Calculated properties

compound, space group, system, functional, remark, result
amorphous SiO2 with 4.1 Si-CH3 per nm², -, "Hf atom (bonded to 4 Cl, and to 2 O of the surface) of intact adsorbed HfCl4, coverage 0.69 per nm²", r2SCAN+rVV10, "one small patch, and a learned potential made the glass; at best metastable, as a reacted form is lower", shortest Hf-Cl bond distance 2.32 Å; max. Hf-Cl bond distance 2.40 Å; shortest Hf–O_surf bond distance 2.35 Å; largest Hf(adsorbate)–O(surface) bond distance 2.40 Å; vertical position with respect to the top non-H surface atom prior to adsorption 0.5 Å
one Ti atom on free-standing graphene with a divacancy whose 4 rim atoms are replaced by N, -, "where it lands, in a periodic sheet of 70 atoms", r2SCAN+rVV10, -, work function of the atom-bearing side 3.72 eV
amorphous oxide with a metal composition of In:Ga:Zn = 3:2:1, -, "O vacancy (charge +1; the missing O was bonded to 2 In and 1 Ga; nearest metals In at 1.8 Å, In at 2.1 Å, Ga at 2.3 Å, In at 3.0 Å and Ga at 3.4 Å)", HSE06, not checked against measurements; a learned potential made the glass; it may ionize in a larger cell, energy relative to the average of the two neighboring charge states (positive if this form is never stable) 0.26 eV
bare Ru(0001) surface, -, "tetrakis(dimethylamido)hafnium adsorbed on a full inhibitor layer of CF3COOH (bound by CF3COOH → C2O2F3* + ½ H2; 6.3 per nm²), less one molecule per cell,, 1.57 nm² surface unit cell, gas-phase pressure of 10 Pa", transition-state theory on rev-vdW-DF2//r2SCAN+rVV10, "not checked against measurements; the adsorbed precursor is ionized, so this holds only at about one per cell; with estimated vibrations", "log10 of the equilibrium fractional coverage by the intact molecule at 250 °C, ignoring reactions -8.8"
IrSi, Pnma, "C migration by the interstitial mechanism, at the highest saddle for diffusion in three dimensions, C next to 3 Si and 1 Ir, host Si displaced off the lattice sites", r²SCAN, -, lower vibrational energy ħω of C perpendicular to the migration path (host atoms fixed) 65 meV; upper local-mode energy ħω_⊥ of carbon transverse to the path (frozen host) 83 meV
perovskite (SrTiO3)_4 containing 3 substitutional Ba at Sr positions, -, "lowest arrangement found, (001) film clamped to the lattice of SrRuO3, space group P4mm", DD-PBE0 on r2SCAN+rVV10 geometries, not checked against measurements; for one orientation of the dopants, theoretical E_g 3.4 eV
Se adsorbed on free-standing single-layer 2H-MoTe2, -, -, HSE06, not checked against measurements, binding energy of the free neutral atom to the sheet (positive if bound) 1.45 eV
"shorted BaTiO3 FeCAP (P4mm phase, (001) orientation) with RuO2-terminated SrRuO3(001) on both sides", -, "17 cation planes thick, ending in BaO, cubic perovskite SrRuO3 strained to fit the film, abrupt single-domain model, with Ca in place of all the outermost cations at its top interface", PBEsol on r2SCAN+rVV10 geometries, "not checked against measurements; sensitive to spin; a band edge may be pinned at the Fermi level; a band edge is near the Fermi level in r2SCAN+rVV10, so carriers may spill into the film", "ΔΦ_Bn (mean of top and bottom interfaces, up minus down polarization) 0.05 eV"
C2H5OH(ads) on clean Mo(110), -, "molecular adsorbate, areal density 0.89 nm⁻²", r2SCAN+rVV10, this method missed its lab check, "electronic adsorption energy ΔE_ads, exothermic negative -1.09 eV"
amorphous HfO2 surface with an OH density of 6.7 nm⁻², -, "tetrakis(dimethylamido)hafnium adsorbed on a full inhibitor layer of 1,2,4-triazole (bound by triazole + OH* → C2H2N3* + H2O; 4.2 per nm²), less one molecule per cell,, 1.19 nm² surface unit cell, gas-phase pressure of 10 Pa", transition-state theory on rev-vdW-DF2//r2SCAN+rVV10, not checked against measurements; one patch of a glass that a learned potential made; with estimated vibrations, "log10 of the equilibrium fractional coverage by the intact molecule at 250 °C, ignoring reactions -12.7"
C15 Al2Sc, -, -, r2SCAN with spin–orbit coupling, not checked against measurements, Fermi surface area (both spin channels included) 22.1 Å⁻²; average Fermi velocity 4.92 ×10⁵ m/s; DOS at E_F 0.560 states/(eV atom)
Si0.5Ge0.5(100)-(2×1) slab whose dimer atoms each carry one H, -, "surface Si atom (bonded to 3 Ge, and to Hf of the adsorbate; 0.2 Å above the adsorbate-free surface's top heavy atom) beside the adsorbed product of the step Si-H* + Hf(NEtMe)4 → Si-Hf(NEtMe)3* + HNEtMe, adsorption density 0.82 nm⁻²", r2SCAN ΔSCF on r2SCAN+rVV10 geometries, "its lab check passed, but had no case like this; one random arrangement of the alloy; the product may have lower forms", silicon 2p3/2 ionisation energy referred to the adsorbate-free surface's vacuum level after calibration against a single measured line 103.56 eV; Si 2p3/2 binding energy shift relative to the substrate peak -0.39 eV; initial-state Si 2p3/2 chemical shift referenced to the substrate signal -0.40 eV; final-state contribution to the Si 2p3/2 core-level shift relative to the substrate peak 0.01 eV
hexagonal lanthana, -, B_i, HSE06, a lower state may be missing; a further charge may be stable; this method missed its lab check, highest stable charge q 3 e; lowest stable charge state q -3 e
chlorine-passivated silicon (001) 2×1 surface at +3.0% strain parallel to the surface, -, "reaction H(g) + Cl* → HCl(g) (abstraction by a radical) at a surface Si atom, 2.51 nm² surface cell", r2SCAN+rVV10, not checked against measurements, "adsorption energy before reaction (negative if bound) -0.07 eV; reaction energy ΔE, separated reactants → separated products -0.38 eV; energy change from separated reactants to products still adsorbed on the surface -0.59 eV; desorption energy of the gaseous product 0.21 eV"
near-interface hydrogen interstitial in Al2O3/4H-SiC(0001), -, "4.8 Å into the 4H-SiC from interface 2, the C face, (000-1), of 4H-SiC against Al2O3, bonded to 1 C + 1 Si at charge +1, bonded to 3 Si at charge -1", r²SCAN, one site in one model; shallow levels aren't counted, stable charge state at the VBM of 4H-SiC 1 e; q at E_F = E_CBM (4H-SiC) -1 e
"aqueous cleavage of the Si-C bond of Si(OH)3-CH=CH2 (a cluster model of a low-k film, as made or after a plasma) by water", -, "microsolvated by 3 additional waters, in pure water, direct adduct-free channel", ωB97M-V/SMD//B3LYP-D4, this method missed its lab check; a lower path may exist, "overall free-energy barrier ΔG‡ (25 °C, largest climb from the reactants or any earlier minimum) 166.1 kJ mol⁻¹; log10 of the Eyring rate constant per bond (s⁻¹) in pure water at 25 °C -16.3"
parallel SnS2 (top)/GaS (bottom) heterobilayer switched from AbbA BcA to AbbA CaB stacking by interlayer sliding, -, "stacking listed bottom to top, anions in uppercase, layers strained to a common in-plane lattice constant", HSE06-D3(BJ) on r2SCAN+rVV10 geometries, not checked against measurements, change in the electrostatic potential offset (upper vacuum plateau minus lower) 22.5 mV; switchable 2D polarization (half the absolute change in out-of-plane dipole moment per unit area) 0.100 pC/m
rhodium silicide, Pnma, "interstitial O diffusion, highest saddle point along the three-dimensional migration path, O adjacent to 2 Si and 2 Rh", r²SCAN, -, lower vibrational energy ħω of O perpendicular to the migration path (host atoms fixed) 38 meV; upper local-mode energy ħω_⊥ of oxygen transverse to the path (frozen host) 76 meV
4H-silicon carbide, P63mc, "Va_Si–B_Si center, hh configuration (hexagonal Si site + hexagonal Si site), total magnetic moment 1 μB for q = 0 and 0 μB for q = -1", DD-r2SCAN, the same atoms are lower as another defect; may be a broken-symmetry spin state; the spin is unsure, mass-weighted displacement ΔQ between charge states 0 and -1 1.30 amu^½ Å; maximum atomic displacement between charge states 0 and -1 0.21 Å
the gas-phase reaction HiPr-amd → CH3CH(CH3)NC(CH3)NC(CH3)CH3 + H2, -, "HiPr-amd: N,N'-diisopropylacetamidine", ωB97M(2)//PBE0-D3(BJ), the same calculation in ωB97M-V missed its lab check on main-group barriers, enthalpy of activation at 298 K for a single step 228.5 kJ mol⁻¹
an isolated pair of neutral Rb and Ta atoms, -, "lowest electronic state found, the interaction energy over the bare nuclei's repulsion", scalar-relativistic r2SCAN, "not checked against measurements; lacks spin-orbit coupling, which matters here", Coulomb screening function at an internuclear distance of 1.8 Å 0.000400; Coulomb screening function at an internuclear distance of 2 Å 0.000198; Coulomb screening function at an internuclear distance of 2.2 Å 9.51e-05; Coulomb screening function at an internuclear distance of 2.4 Å 3e-05; Coulomb screening function at an internuclear distance of 2.6 Å -1.32e-05; Coulomb screening function at an internuclear distance of 2.8 Å -4.15e-05
product-complex minimum on the gas-phase potential energy surface for MoOF4 + SiCl(OSiH3)3 → MoOClF3 + SiF(OSiH3)3, -, singlet; second reactant: a molecular model of a chloride; surface modeled: silica, PBE0-D3(BJ)//ωB97X-D3(BJ), not checked against measurements, ΔH(298 K) relative to separated reactants -74.8 kJ mol⁻¹
P21/c-phase ZrO2 with an uncompensated oxygen-vacancy concentration of 3.12% of oxygen sites, -, "in its most stable orientation for a coherent match to the (001) plane of the polar polymorph under -2% biaxial strain, Zr32O62 supercell", r2SCAN+rVV10, not checked against measurements, shortest edge length of the pseudo-cubic unit cell 4.962 Å; b_pc (a_pc ≤ b_pc ≤ c_pc) 5.163 Å; largest of the three pseudocubic cell lengths 5.349 Å
the gas-phase dissociative ionization e⁻ + RuO2Br2 → RuOBr2 + O⁺ + 2 e⁻, -, -, CCSD(T)//ωB97X-D3(BJ), not checked against measurements; some of this molecule's thresholds have a large triples correction; a ground state's spin is unsure; spin-contaminated, minimum energy thermochemically required for the reaction at 0 K 17.57 eV
CuAu-I Ga0.5Al0.5As, -, "Ru_Ga, ordered phase of the alloy", HSE06, -, "shortest Ru–As bond length, q = -2 2.44 Å; Ru displacement from the ideal lattice site, charge state -2 0.01 Å"
gaseous CF3CH2CHF2, -, "name: 1,1,1,3,3-pentafluoropropane", binary-encounter-Bethe (BEB) theory on Hartree-Fock orbitals with an ωB97M-V threshold, not checked against measurements; its ionization threshold is unsure, "k_iz (Maxwellian, T_e = 2 eV) 1.9e-17 m³/s; k_iz (Maxwellian, T_e = 3 eV) 3.2e-16 m³/s; k_iz (Maxwellian, T_e = 5 eV) 3.9e-15 m³/s; k_iz (Maxwellian, T_e = 10 eV) 3.5e-14 m³/s"
bare W(110) surface, -, "reaction SiH3(NiPr2) → SiH3* + NiPr2* (SiH3(NiPr2) = (diisopropylamino)silane) at a full inhibitor layer of butanethiol (bound by BuSH → C4H9* + S* + ½ H2; 2.7 per nm²), 1.48 nm² surface unit cell, gas-phase pressure of 10 Pa", transition-state theory on optB88-vdW//r2SCAN+rVV10, "not checked against measurements; an unconfirmed saddle; the inhibitors move aside, over an unknown barrier; the product can fall back, so it assumes a further step that takes 1 s; with estimated vibrations", "log10 of the site-normalized net reaction rate in s⁻¹ at 150 °C, with competing channels neglected -20.5; log10 of the site-normalized net reaction rate in s⁻¹ at 250 °C, with competing channels neglected -17.2; log10 of the site-normalized net reaction rate in s⁻¹ at 350 °C, with competing channels neglected -16.7"
"aqueous conversion of [Cu(CH5N)(H2O)3]⁺ (roughly seesaw, singlet, ligand bound by 1 amine N) to [Cu(CH5N)(H2O)]⁺ (linear, singlet, ligand bound by 1 amine N)", -, "balanced by liquid water; ligand, in any protonation state: methylamine", LC-ωPBE-D3(BJ)/SMD//B3LYP-D4 with no outer waters, not checked against measurements, standard Gibbs energy change at 25 °C -17.3 kJ mol⁻¹
c-indium(III) oxide, -, "Bi_In, 6-fold O-coordinated In site, mean distance 2.19 Å, total magnetic moment 1 μB for q = +1 and 0 μB for q = 0", HISS, "the host also self-traps holes; such barriers missed their lab check, and real ones can be far lower", "classical barrier to hole trapping by the defect in charge state 0, from configuration-coordinate curves 0.52 eV; E_b (Marcus), hole capture, q = 0 0.41 eV"
CdI2-type hafnium disulfide, -, Ru_Hf, G0W0 from r2SCAN + r2SCAN+rVV10 relaxation energies, less sure for a partly filled d or f shell; a doubtful quasiparticle; not converged with the cell's size; not checked against measurements, (1-/2-) charge transition level above the VBM 1.45 eV
amorphous Al2O3 surface with an OH density of 7.2 nm⁻², -, "reaction C3H7Cl2Si* + H2 → C3H8Cl2Si + H* at a full inhibitor layer of trichloro(propyl)silane (bound by Si(nPr)Cl3 + H* → SiC3H7Cl2* + HCl; 2.7 per nm²), 1.11 nm² surface unit cell, gas-phase pressure of 10 Pa", transition-state theory on HSE06-D3(BJ)//r2SCAN+rVV10, r2SCAN+rVV10 missed its lab check on layers' densities and losses; a higher saddle may lie on the way; one patch of a glass that a learned potential made; other bonds change too; the slab has a lower form, "Arrhenius parameter E_a for the rate constant from the adsorbed state at 250 °C 2.04 eV; log k (base 10, k in s⁻¹) for the surface reaction from the adsorbed state at 250 °C -9.6; log10(k_rev/s⁻¹) at 250 °C 5.9; base-10 logarithm of the reactive sticking coefficient, 250 °C -21.9"
CuCl2 (001), -, "reaction Cu(CH3CN)* + CH3CN(g) → Cu(CH3CN)2* at a top Cu atom (originally bonded to 4 Cl), 1.67 nm² surface cell", HSE06-D3(BJ)//r2SCAN+rVV10, not checked against measurements; a lower magnetic state may exist; a state may be metastable; another spin state is close in energy; includes a change of distant moments; its electronic state is in doubt, ligand uptake energy (negative = exothermic) -0.81 eV